ordered RbCl₀.₅I₀.₅ in R3̄m, rhombohedral by HSE06@PBE → computed energy band gap 4.95 eV